DFT results

Cu5Ti5Ta4NbO25 (space group Pnma) by r2SCAN meta-GGA -> formation energy from the elements -2.64 eV atom⁻¹